Within WC, PbZn3TeSSe2 [Cm] (remark: doubtful: it includes the strain energy of another functional's geometry) is found to have a mixing energy relative to PbZn3S2Se2 and PbZn3Te2Se2 in the Cmm2 structure of -10.60 meV/atom.